{"formula": "rhombohedral NbGaCs4Br12", "sg": "R-3m", "case": "under uniaxial strain of +0.5% in the [1-100] direction", "xc": "PBE", "atomic volume [Å³ per atom]": 39.4}
{"formula": "SrNi2Ag3", "sg": "P6/mmm", "case": "+0.5% biaxial strain in the (0001) plane", "xc": "MACE-MPA-0 (machine-learned potential)", "atomic volume [Å³ per atom]": 19.5}
{"formula": "GaAlN2", "sg": "P3m1", "xc": "WC", "atomic volume [Å³ per atom]": 11.0}
{"formula": "YMn16Ga12", "sg": "I-43m", "xc": "PBE", "ΔHf [eV atom⁻¹]": 0.04}